PET-OMat-S (machine-learned potential) predicts that Al₂Co₅Ni intermetallic (space group I4/mmm, tetragonal) (remark: without LO-TO splitting) has a highest-frequency Γ mode without LO–TO splitting of 359 cm^-1.
LDA predicts that MoAg intermetallic (space group Pmma, orthorhombic) has a mean density of states in a window of roughly ±0.2 eV centred on EF of 0.853 states/eV per atom and an average vF of 3.737 10⁵ m/s.
PBEsol gives the iron nitride Fe₃N₈ (space group R3̄m, rhombohedral) (FM configuration) a length of lattice vector a of 6.419 Å, a c lattice constant of 8.111 Å, a ρ_calc of 4.812 g/cc and an average nearest-neighbour interatomic distance of 1.434 Å.
MACE-MPA-0 (machine-learned potential) gives TaNb₂Cr₄Mo intermetallic (space group Pmmm, orthorhombic) a G_VRH of 79.05 GPa, an E_VRH of 213.5 GPa, a ν_VRH of 0.351, a longitudinal sound velocity vl (polycrystalline) of 6.038 km s⁻¹, an aggregate shear-wave velocity VS of 2.896 km s⁻¹ and an elastic-constant Debye temperature TD of 395.1 K.